Computed values

With WC, we obtain for Fe3Co2Ni (P4/mmm) a density of states N(E) averaged over approximately EF ± 0.4 eV of 1.034 states/eV per atom, a spin polarization near the Fermi level of -68.20 % and a maximum local spin moment of 2.735 μB. With PET-MAD-S 1.6 (machine-learned potential), we obtain for Na3AgF4 (Pm-3m) an average volume per atom of 13.3 Å³/atom. With PET-OMat-S (machine-learned potential), we obtain for ordered TaAs0.25P0.75 (Cm) an average volume per atom of 16.3 Å³/atom. Calculations on a neutral Au vacancy (8-fold site) in SrAu5 (P6/mmm) (54-atom cell) with DFT-LDA yield a density of states N(E) averaged over approximately EF ± 0.4 eV of 0.331 states/eV per atom. Calculations on the (100) surface of HfSiS (P4/nmm) (8.8 Å film) with PET-OMat-S (machine-learned potential) yield a surface energy γ of 1.59 J m⁻². With GGA-PBEsol, we obtain for Ga5PAs2Sb2 (Cm) a unit cell dimension a of 7.109 Å, a unit-cell edge length b of 4.104 Å and a unit-cell parameter c of 16.93 Å. Calculations on a two-dimensional (2D) nanosheet of WSSe (Cm) (2L) with DFT-LDA (remark: doubtful) yield an E_vac − E_CBM of 3.95 eV. Calculations on a (100) slab of ordered GaAs0.2Sb0.8 (I-4) (thickness t = 14.3 Å) with GGA-PBEsol yield a surface energy γ of 0.73 J m⁻².